| Compound | Symmetry | Case | Functional | Density of states within about 0.4 eV of the Fermi level [states/eV per atom] |
|---|---|---|---|---|
| Sc5Ga2Si | Fmmm | neutral Ga interstitial, 32-atom cell | MS0 | 0.827 |